First-principles data

Within PET-OMat-S (machine-learned potential), FeRu3PtNi3 (space group P-4m2, #115) is found to have a lowest optical phonon at the zone centre (negative if imaginary) of 115.9 cm⁻¹. rhombohedral germanium selenide (space group R3m, #160) was studied in r2SCAN+rVV10, where its lowest optical phonon at the zone centre (negative if imaginary) equals 106.0 cm⁻¹. Within DFT (PBE), ordered HgS0.5Se0.5 (space group P-4m2, #115) is found to have a lowest optical phonon at the zone centre (negative if imaginary) of 20.87 cm⁻¹. wurtzite gallium phosphide (space group P6_3mc, #186) was studied in DFT (PBEsol), where its lowest optical phonon at the zone centre (negative if imaginary) equals 73.41 cm⁻¹. ordered Sc0.5Al0.5N (space group Pna2_1, #33) (-0.75% equibiaxial strain in (100)) was studied in DFT (PBEsol), where its lowest optical phonon at the zone centre (negative if imaginary) equals 142.5 cm⁻¹, its mean electronic relative permittivity equals 5.983 and its long-wavelength refractive index (mean over directions) equals 2.446. Within DFT (PBE), PdCuAl2 (space group P-3m1, #164) is found to have a lowest optical phonon at the zone centre (negative if imaginary) of 133.3 cm⁻¹. Within CHGNet 0.3.0 (machine-learned potential), ordered Sn0.5Ge0.5O2 (space group Cmmm, #65) (-1.5% equibiaxial strain in (010)) is found to have a lowest optical phonon at the zone centre (negative if imaginary) of 57.55 cm⁻¹. Within MACE-MPA-0 (machine-learned potential), SrSn2As2 (space group R-3m, #166) (+1.6% equibiaxial strain in (0001)) is found to have a lowest optical phonon at the zone centre (negative if imaginary) of 53.76 cm⁻¹. Within DFT (PBEsol), NaCrSe2 (space group R-3m, #166) (sheared by +1.5% between the [0001] and [1-100] axes) is found to have a lowest optical phonon at the zone centre (negative if imaginary) of 118.6 cm⁻¹. Sb2WSe6 (space group Aea2, #41) was studied in PET-OMAD-S (machine-learned potential), where its lowest optical phonon at the zone centre (negative if imaginary) equals -43.51 cm⁻¹. GaAlNSb (space group Pmm2, #25) was studied in SevenNet-0 (machine-learned potential) (remark: doubtful: it relaxed to a cell whose proportions differ from the given one's by over 8%), where its lowest optical phonon at the zone centre (negative if imaginary) equals 62.68 cm⁻¹. AlF3 (aluminium fluoride) (space group Pm-3m, #221) was studied in PET-MAD-S 1.6 (machine-learned potential), where its lowest optical phonon at the zone centre (negative if imaginary) equals 207.6 cm⁻¹. LiBiS3 (space group R-3c, #167) was studied in DFT (PBEsol), where its lowest optical phonon at the zone centre (negative if imaginary) equals -110.2 cm⁻¹. Within DFT (PBEsol), BaSb2 (space group Pa-3, #205) is found to have a lowest optical phonon at the zone centre (negative if imaginary) of -33.29 cm⁻¹. Within EAM (force field), W2Mo (space group P-3m1, #164) (+3% equibiaxial strain in (0001)) is found to have a lowest optical phonon at the zone centre (negative if imaginary) of 132.3 cm⁻¹. CdHg2STe2 (space group P3m1, #156) was studied in MACE-MPA-0 (machine-learned potential), where its lowest optical phonon at the zone centre (negative if imaginary) equals 20.54 cm⁻¹. Within CHGNet 0.3.0 (machine-learned potential), PtCu3 (space group Pm-3m, #221) is found to have a lowest optical phonon at the zone centre (negative if imaginary) of 89.08 cm⁻¹. AlN (aluminum nitride) (ε = +2% along [0001], all other strain components zero) was studied in DFT (PBEsol), where its lowest optical phonon at the zone centre (negative if imaginary) equals 230.8 cm⁻¹, its mean electronic relative permittivity equals 4.629, its long-wavelength refractive index (mean over directions) equals 2.151 and its birefringence (extraordinary less ordinary index) equals 0.060. In the lab, unstrained AlN (P63mc) shows an electronic permittivity of 4.6. In the lab, unstrained AlN (wurtzite, P63mc) shows a refractive index of 2.15 (300 K, infrared). Within MACE-MPA-0 (machine-learned potential), PdAuIn4Sb4 (space group C222) is found to have a lowest optical phonon at the zone centre (negative if imaginary) of 24.65 cm⁻¹. Within SevenNet-l3i5+D3(BJ) (machine-learned potential), an isolated sheet of BiSbI6 (isotropic in-plane strain of -0.8%) is found to have a lowest optical phonon at the zone centre (negative if imaginary) of 29.12 cm⁻¹. CoNiAu2Sn4 (space group C2/m, #12) was studied in SevenNet-l3i5 (machine-learned potential), where its lowest optical phonon at the zone centre (negative if imaginary) equals 45.44 cm⁻¹. Ga8Se7S (space group Cm) was studied in MACE-MPA-0+D3(BJ) (machine-learned potential), where its lowest optical phonon at the zone centre (negative if imaginary) equals 21.60 cm⁻¹. Within MACE-MPA-0 (machine-learned potential), SnPbZr2O6 (space group Pmm2) is found to have a lowest optical phonon at the zone centre (negative if imaginary) of -79.62 cm⁻¹. Al2S3 (aluminium sulfide) (space group Cc, #9) (at the lattice parameters of Ga2S3) was studied in PET-OMat-S (machine-learned potential), where its lowest optical phonon at the zone centre (negative if imaginary) equals 87.87 cm⁻¹.